- cubic Laves phase GdRh<sub>2</sub>: r2SCAN+D3 spin moment of Gd 7.12 μB
- GdPd3 (space group Pm-3m): rVV10 spin moment of Gd 6.94 μB
- GdVO<sub>4</sub> (gadolinium vanadate) (space group I4<sub>1</sub>/amd): HSE06+D3 spin moment of Gd 6.88 μB
- GdAs (space group Fm-3m): revPBE spin moment of Gd 6.95 μB